LAK ΔSCF on r²SCAN geometries gives an O atom (neighbours Zn at 1.89 Å (which has 4 O), Zn at 2.01 Å (4 O), In at 2.07 Å (5 O)) in a-InGaZnO4 (low density, 4.75 g/cc) (quenched structure 7, no defects) (remark: not checked against measurements; a learned potential made the glass) a core-level O 1s binding-energy shift (relative to its element's mean in the defect-free film) of -0.62 eV.